Computed values

tetragonal GeSi<sub>5</sub>N<sub>8</sub> in I-4, tetragonal, point defect S<sub>N</sub> (next to 1 Ge and 2 Si), 12.5% S doping; PBEsol; c-axis length 6.884 Å; ⟨d⟩ from the doped site to its 3 NNs 2.182 Å; relative change in mean atomic volume 9.199 %